Calculations on TiSn₃Te₈ (#10) with rVV10 yield a bulk modulus B of 37 GPa.
With GW (G0W0@r2SCAN), we obtain for Mg₄STe₃ (#25) a calculated band gap E_g of 3.31 eV.
Calculations on SrPdZnAl2 (I4mm) with HSE06 yield a ΔE_f of -0.55 eV atom⁻¹.
With vdW-DF-cx, we obtain for GaAl4As2P3 (I-4m2) (remark: doubtful) a conduction-band effective mass of 0.36 m₀.
Calculations on Mn₄Fe₃Ni (#42) with PBEsol yield a mass density of 9.171 g/cc, a mean distance to the closest neighbouring atom of 2.389 angstrom, an a-axis length of 4.884 angstrom, a cell length b of 7.770 angstrom, a lattice parameter c of 8.512 angstrom and a Fe–neighbour distance averaged over the 12 closest atoms of 2.421 angstrom.
With WC, we obtain for TaAl2 (P4/nmm) a density of states within about 0.2 eV of the Fermi energy of 0.858 states/eV per atom.
With RS-DDH, we obtain for Sr₄TiSnO₈ (#12) a calculated band gap E_g of 5.77 eV.
Calculations on K₂Li₂TiSe₄ (#12) with r2SCAN (remark: without LO-TO splitting) yield a highest phonon wavenumber at q = 0 (without LO–TO splitting) of 441 cm^-1.
With PET-OMat-S (machine-learned potential), we obtain for Zr₄LiCu (#65) a volume per atom of 19.9 Å3/atom.
With LDA, we obtain for LiZn2GaS4 (I-42m) (at 5 GPa) a calculated band gap E_g of 2.79 eV.
Calculations on GeScSbSe (P3m1) with LDA (remark: doubtful: the gap is so narrow that the bands may be inverted) yield a hole effective mass (harmonic mean over directions) of 1.067 m₀.
Calculations on rock-salt NaCl (Fm-3m) (+1.6% biaxial strain in the (110) plane) with DD-RSH-CAM yield a calculated minimum direct band gap of 8.627 eV. Measurements on unstrained NaCl (Fm-3m) find a band gap of 8.8 eV (single crystal, approximate, from Wannier-Mott exciton series limit).
Calculations on Cu₂AuBiSe₄ (#121) with optB88-vdW (remark: doubtful: it includes the strain energy of another functional's geometry) yield a ΔE_f of -0.09 eV atom⁻¹.
With r2SCAN, we obtain for La₂PdSn₃ (#8) (remark: doubtful) a bulk resistivity at room temperature of 201.3 μΩ·cm.
With PET-OMAD-S (machine-learned potential), we obtain for PdCu₂In (#123) a volume per atom of 14.3 Å3/atom.
With HSEsol, we obtain for TiWC (#8) a calculated band gap E_g of 0.00 eV.
With MACE-MPA-0+D3(BJ) (machine-learned potential), we obtain for In2GaAlAs3P (Cm) (-1% biaxial strain in the (001) plane) a lowest ω_opt(Γ) (< 0 if imaginary) of 51.71 cm^-1.
With r2SCAN+rVV10, we obtain for WTiMoS6 (P3m1) a volume per atom of 18.4 Å3/atom.
Calculations on Ru₃AlNi₂ (#156) with PBEsol yield a volume per atom of 12.5 Å3/atom.
With PBEsol, we obtain for manganese metasilicate (MnSiO₃) (#148) (remark: without LO-TO splitting) a highest phonon wavenumber at q = 0 (without LO–TO splitting) of 761 cm^-1.
With HSE06, we obtain for Si₃GeN₄O₂ (#1) a calculated band gap E_g of 5.93 eV.
With MACE-MPA-0 (machine-learned potential), we obtain for ZrCu₂Ga (#194) a c44 of 57.52 GPa, a Hill-averaged Poisson ratio of 0.320, a longitudinal sound velocity v_l (polycrystalline) of 5.125 km s⁻¹, a transverse acoustic velocity v_T in polycrystalline form of 2.637 km s⁻¹ and a θ_D from the mean sound velocity of 352.2 K.
With HLE17, we obtain for Ba2CaAl2As4 (C2/m) a conduction-band effective mass of 0.36 m₀.
With PBEsol, we obtain for SrCuInSe₃ (#11) a volume per atom of 23.9 Å3/atom.